DFT results

atomic Cl adsorbed on a free sheet of graphene, coverage of 0.77 × 10¹⁴ cm⁻²
functional: r2SCAN+rVV10
shortest nonbonded distance from adsorbate Cl to surface C: 2.91 Å